Simulation summary

Al2Te5 (Cmc21, #36), (001) plane strained biaxially by +1%; rVV10; lowest ω_opt(Γ) (< 0 if imaginary) 18.91 cm⁻¹
BaPdLi2 (R-3m), on the lattice of BaPdAg2; PET-MAD-S 1.6 (machine-learned potential); lowest ω_opt(Γ) (< 0 if imaginary) 12.26 cm⁻¹
Fe2Mn2N (P4/mmm, #123); PBEsol+DMFT; largest long-lived d-shell local moment in the paramagnetic state 3.082 μB; max. instantaneous d moment 3.368 μB
Cd2HgSTe2 (Cm, #8); r2SCAN; calculated direct gap Eg,dir 0.469 eV
Cd2GaNaS2Se2 (Fmm2, #42); r2SCAN; average distance from Se to its 4 nearest neighbors 2.631 angstrom
AlNbNi2 (P4/mmm, #123); HSE06; lowest ω_opt(Γ) (< 0 if imaginary) 160.8 cm⁻¹
HfAu5Al4 (P4/mmm); r2SCAN+SOC; volume 17 A^3/atom
AlGaIn3N5 (R3m, #160), (10-10) plane strained biaxially by +3%; r2SCAN; calculated direct gap Eg,dir 0.228 eV
C2Mg4SbSn (P-6m2, #187); PBEsol (remark: without LO-TO splitting); maximum zone-center phonon frequency (no LO-TO splitting) 501 cm⁻¹
Ag2ZnSiS4 (I-4); r2SCAN; volume 21 A^3/atom
C2SiTi (P63mc, #186), at 20 GPa; r2SCAN; unit-cell parameter a 3.151 angstrom; cell parameter along the c axis 9.936 angstrom; volumetric mass density 3.886 g/cm³; mean nearest-neighbour (NN) spacing 1.862 angstrom; shortest center-to-vertex distance in the Si coordination polyhedron 1.824 angstrom; maximum first-shell Si–neighbour separation r_max 1.882 angstrom
Ag2O4SiZn (I-42m, #121); HSE06; calculated Eg 2.1 eV
A15 AuTa3; LDA; density of states N(E) averaged over approximately EF ± 0.2 eV 1.449 states/eV per atom
NaLi3Sr2O4 (Cm); r2SCAN; ε∞ (isotropic average) 3.144; orientationally averaged refractive index in the long-wavelength limit 1.773
Al5Cu (P2/m, #10); PET-OMat-S (machine-learned potential) (remark: without LO-TO splitting); maximum zone-center phonon frequency (no LO-TO splitting) 339 cm⁻¹
AlGaIn2S4 (Cm, #8); PET-MAD-S 1.6 (machine-learned potential); polycrystalline shear wave velocity 2.268 km s⁻¹; Debye temperature ΘD from the average sound velocity 259.1 K